compound & symmetry & method & electronic DOS at the Fermi energy [per eV per atom] \\
\hline
BaPd$_4$Al$_8$ & I4/mmm & r²SCAN & 0.25 \\